Calculated properties

Hg₄S₂SeTe in No. 8
functional: MACE-MPA-0 (machine-learned potential)
volume: 30.6 Å³/atom

HfTi2Re in Immm
functional: GGA-PBEsol
transverse speed of sound in a polycrystal: 2.598 km/s
elastic Debye temperature: 335.1 K